Computed values

PBEsol gives Y5Bi4S (I4/m) a V/N of 28.4 Å3/atom.